[r²SCAN] Li5Ti10B24 (P2/m), (001) slab: work function = 2.8 eV